- CuAl2-type dichromium boride(101), 11.4 Å film: MACE-MPA-0 (machine-learned potential) surface formation energy 3.2 J m-2
- La2NiO6Ti(11-20) in R-3, 11.1 Å film: r2SCAN+rVV10 (remark: not the ground state; doubtful: it includes the strain energy of another functional's geometry) surface formation energy 1.4 J m-2